Simulation summary

Compound, System, Method, Remark, Log10 of the uptake rate on Ir(111) over that on SiO2 (150 °C), Log10 of the uptake rate on Ir(111) over that on SiO2 (250 °C), Log10 of the uptake rate on Ir(111) over that on SiO2 (350 °C)
bare Ir(111) versus amorphous SiO2 with 4.1 OH per nm², "initial uptake of bis(cyclopentadienyl)ruthenium with no inhibitor, precursor at 10 Pa", transition-state theory on optB88-vdW//r2SCAN+rVV10 (no better than guessing on published processes), "r2SCAN+rVV10 missed its lab check on sticking probabilities; first steps on ideal surfaces, not a film's selectivity; one patch of a glass that a learned potential made; the slab has a lower form; this approach missed its lab check on selectivity; uptake on Ir(111) may be too high", 14.4, 11.6, 9.5